## Ba2La2Sc2HfRu2As2O8 (space group I4/mmm)
linear response in r²SCAN results
total EPC strength: 0.64

## Ho$_{4}$CSe$_{3}$ (space group No. 65)
linear response in r²SCAN results
total EPC strength: 0.37